First-principles data

Task: estimate the r2SCAN+rVV10 result for RbCsSiTe3 (C2/m).
Answer: net spin moment 0.0 Bohr magnetons per atom

Q: What does r2SCAN give for CaAlGe (P63/mmc)?
A: The net spin moment is 0.0 Bohr magnetons per atom.

Task: estimate the vdW-DF3-opt2 result for Zr4PSCl4 (P-3m1).
Answer: net spin moment 0.0 Bohr magnetons per atom

Q: What does r2SCAN give for InErO3 (P6_3cm) (remark: 4f moments left out)?
A: The net spin moment is 0.0 Bohr magnetons per atom.

Task: estimate the r2SCAN+rVV10 result for Pd2BaP2 (P4/mmm).
Answer: net spin moment 0.0 Bohr magnetons per atom

Q: What does r2SCAN give for HgInAlS4 (I-4)?
A: The net spin moment is 0.0 Bohr magnetons per atom.

Task: estimate the r2SCAN+rVV10 result for Al2Ga2Sr (I4/mmm).
Answer: net spin moment 0.0 Bohr magnetons per atom

Task: estimate the r2SCAN result for Zn9Mo (Cmmm).
Answer: net spin moment 0.0 Bohr magnetons per atom

Task: estimate the r2SCAN+rVV10 result for LiBa2Bi3 (I4mm).
Answer: net spin moment 0.0 Bohr magnetons per atom

Task: estimate the r2SCAN result for SnPtLu (F-43m).
Answer: net spin moment 0.0 Bohr magnetons per atom

Q: What does r2SCAN+rVV10 give for AgYSe2 (P-42_1m)?
A: The net spin moment is 0.0 Bohr magnetons per atom.

Task: estimate the r2SCAN result for TaTiNdO6 (Pna2_1) (remark: 4f moments left out).
Answer: net spin moment 0.0 Bohr magnetons per atom

Task: estimate the r2SCAN result for AcBO3 (Pnma).
Answer: net spin moment 0.0 Bohr magnetons per atom

Q: What does r2SCAN+rVV10 give for InYTe2 (R-3m)?
A: The net spin moment is 0.0 Bohr magnetons per atom.

Q: What does vdW-DF3-opt2 give for 6H-PbI2 (P3m1)?
A: The net spin moment is 0.0 Bohr magnetons per atom.

Task: estimate the r2SCAN+rVV10 result for Cs2Re2S5 (R-3c).
Answer: net spin moment 0.0 Bohr magnetons per atom

Q: What does r2SCAN+D4 give for HfAsI (Pmmn)?
A: The net spin moment is 0.0 Bohr magnetons per atom.

Q: What does r2SCAN give for LuRb2CsF6 (P2_1)?
A: The net spin moment is 0.0 Bohr magnetons per atom.

Task: estimate the r2SCAN result for Si2O9P2 (R-3).
Answer: net spin moment 0.0 Bohr magnetons per atom

Q: What does rev-vdW-DF2 give for Y2OsBr2 (R-3m)?
A: The net spin moment is 0.0 Bohr magnetons per atom.

Task: estimate the r2SCAN result for V2C (Pbcn).
Answer: net spin moment 0.0 Bohr magnetons per atom

Q: What does r2SCAN give for Li2NbSbO6 (C2)?
A: The net spin moment is 0.0 Bohr magnetons per atom.

Q: What does r2SCAN give for Mo2HfB3 (Cmcm)?
A: The net spin moment is 0.0 Bohr magnetons per atom.

Task: estimate the optB86b-vdW result for BiLi2SeBr3 (R3m).
Answer: net spin moment 0.0 Bohr magnetons per atom

Q: What does r2SCAN give for NbScB4 (P6/mmm)?
A: The net spin moment is 0.0 Bohr magnetons per atom.

Q: What does r2SCAN give for Os2Pt (R-3m)?
A: The net spin moment is 0.0 Bohr magnetons per atom.

Task: estimate the r2SCAN result for Al4Ba4Si4H3 (P3m1).
Answer: net spin moment 0.1 Bohr magnetons per atom

Q: What does r2SCAN give for K2Na(SCN)3 (R3)?
A: The net spin moment is 0.0 Bohr magnetons per atom.

Q: What does r2SCAN give for CaMg(TeO3)2 (R-3)?
A: The net spin moment is 0.0 Bohr magnetons per atom.

Task: estimate the r2SCAN result for ordered Rb0.5Na1.5Hg (P6/mmm).
Answer: net spin moment 0.0 Bohr magnetons per atom

Task: estimate the r2SCAN+rVV10 result for Ti4O7 (C2/m) (remark: the magnetic order is undecided).
Answer: net spin moment 0.0 Bohr magnetons per atom

Task: estimate the rev-vdW-DF2 result for PtI4 (C2/c).
Answer: net spin moment 0.0 Bohr magnetons per atom